reaction Al(iPr-amd)(CH3)* → Al(CH3)* + iPr-amd* on Al-terminated NiAl(100), iPr-amd: N,N'-diisopropylacetamidinate / rev-vdW-DF2 (remark: DFT didn't follow the whole path) / breaking Al-N bond distance at the TS 3.07 Å / modulus of the imaginary harmonic frequency of the transition structure on a rigid slab 72 cm^-1 / ZPE difference between transition state and initial state -0.04 eV